First-principles data

With AM05, we obtain for lithium bismuth hydride (LiBiH6) in R-3, No. 148 (remark: doubtful) a N(E) within ~0.2 eV of EF of 0.087 states/eV per atom. With PBEsol, we obtain for V2WTi intermetallic in Fm-3m, No. 225 (on the lattice of V2WMo) a N(E) within ~0.2 eV of EF of 1.639 states/eV per atom and a mean Fermi velocity ⟨vF⟩ of 3.860 10⁵ m/s. Calculations on RuMoN2 in P-6m2 with PBE yield a N(E) within ~0.2 eV of EF of 0.838 states/eV per atom and a mean Fermi velocity ⟨vF⟩ of 3.184 10⁵ m/s. With PBEsol, we obtain for hcp Co in P63/mmc, No. 194 (+3.6% biaxial strain in the (0001) plane, other dimensions held) a N(E) within ~0.2 eV of EF of 0.903 states/eV per atom, a spin polarization around the Fermi energy of -64.74 %, a max. atomic spin moment ms of 1.636 μ_B, a strain energy of 43.41 meV per atom and a mean in-plane normal stress in the tension-positive convention of 17.38 GPa. As measured, unstrained Co (P63/mmc) has an ordered moment of 1.72 μB (for Co, 0 K, neutron diffraction). Calculations on hafnium ruthenium platinum silicide (HfRuPtSi2) in I-4m2, No. 119 with rSCAN yield a N(E) within ~0.2 eV of EF of 0.331 states/eV per atom. With PBE, we obtain for hexagonal WC in P-6m2, No. 187 (-1% biaxial strain in the (0001) plane) a N(E) within ~0.2 eV of EF of 0.135 states/eV per atom, a strain energy of 5.928 meV per atom and a mean in-plane normal stress in the tension-positive convention of -9.052 GPa. With r2SCAN, we obtain for ThGa in Cmcm (on the lattice of ThAl) a N(E) within ~0.2 eV of EF of 0.889 states/eV per atom, a mean Fermi velocity ⟨vF⟩ of 3.660 10⁵ m/s, a G_VRH of 43.43 GPa, a modulus of elasticity (Hill average) of 107.3 GPa, a Poisson's ratio from the Hill-averaged bulk and shear moduli of 0.235 and a longitudinal wave velocity of the polycrystalline aggregate of 3.670 km s⁻¹. Calculations on ordered Zr0.5Ti0.5Se2 in P-4m2, No. 115 (at 3 GPa) with PBEsol (remark: doubtful) yield a N(E) within ~0.2 eV of EF of 0.140 states/eV per atom. With PBEsol, we obtain for zirconium titanium vanadium nitride (ZrTiVN) in P-6m2, No. 187 a N(E) within ~0.2 eV of EF of 1.146 states/eV per atom. With PBE, we obtain for AgIn2 intermetallic in I4/mmm, No. 139 (at 1 GPa) a N(E) within ~0.2 eV of EF of 0.431 states/eV per atom and a mean Fermi velocity ⟨vF⟩ of 11.54 10⁵ m/s. Calculations on CsCl-type LaZn in Pm-3m with PBEsol+D3(BJ) yield a N(E) within ~0.2 eV of EF of 0.958 states/eV per atom and a mean Fermi velocity ⟨vF⟩ of 4.618 10⁵ m/s. With r2SCAN+rVV10, we obtain for SnSeTe in P3m1, No. 156 (on the lattice of PtSeTe) a N(E) within ~0.2 eV of EF of 0.359 states/eV per atom, a mean Fermi velocity ⟨vF⟩ of 8.487 10⁵ m/s, a G_VRH of 12.85 GPa, a modulus of elasticity (Hill average) of 37.33 GPa, a C11 of 163.4 GPa and a C12 of 101.0 GPa. Calculations on niobium arsenide (NbAs) in P-6m2, No. 187 with rSCAN yield a N(E) within ~0.2 eV of EF of 0.189 states/eV per atom. Calculations on AuO2F6 in P-1, No. 2 (at 8 GPa) with rev-vdW-DF2 yield a N(E) within ~0.2 eV of EF of 0.778 states/eV per atom. Calculations on La2Co3 intermetallic in Cmce, No. 64 with PBEsol yield a N(E) within ~0.2 eV of EF of 0.957 states/eV per atom and a spin polarization around the Fermi energy of -30.03 %. With PBEsol, we obtain for ZrGeSi in F222, No. 22 (on the lattice of TiGeSi) a N(E) within ~0.2 eV of EF of 0.302 states/eV per atom. Calculations on ZnPb3 in Fm-3m with r2SCAN yield a N(E) within ~0.2 eV of EF of 0.442 states/eV per atom and a mean Fermi velocity ⟨vF⟩ of 11.33 10⁵ m/s. With GFN1-xTB (tight binding), we obtain for zirconium platinum selenide (ZrPt2Se6) in P-3m1, No. 164 (+2% uniaxial strain along [1-100], other dimensions held) (remark: doubtful: it relaxed to a cell whose proportions differ from the given one's by over 8%) a N(E) within ~0.2 eV of EF of 0.467 states/eV per atom, a strain energy of 1.863 meV per atom and a uniaxial tensile stress (negative in compression) of 1.385 GPa. Calculations on ordered Ge0.7Sn0.3 in Imm2, No. 44 with PBE (remark: doubtful) yield a N(E) within ~0.2 eV of EF of 0.043 states/eV per atom. Calculations on titanium cobalt nickel silicide (Ti3Co2NiSi3) in Amm2, No. 38 with PBE yield a N(E) within ~0.2 eV of EF of 0.743 states/eV per atom. With PBEsol, we obtain for ordered Sn0.2Ge0.1Si0.7 in R3m, No. 160 (+3% biaxial strain in the (0001) plane) a N(E) within ~0.2 eV of EF of 0.068 states/eV per atom, a strain energy of 19.28 meV per atom and a mean in-plane normal stress in the tension-positive convention of 4.422 GPa. With PBE, we obtain for W2GeSi3 in Amm2 (-2.25% biaxial strain in the (001) plane) a N(E) within ~0.2 eV of EF of 0.137 states/eV per atom. Calculations on ordered GaP0.5Sb0.5 in R3m, No. 160 with PBE yield a N(E) within ~0.2 eV of EF of 0.047 states/eV per atom. Calculations on InS in P63/mmc (started as NiAs type) with r2SCAN+rVV10 yield a N(E) within ~0.2 eV of EF of 0.310 states/eV per atom and a mean Fermi velocity ⟨vF⟩ of 7.587 10⁵ m/s.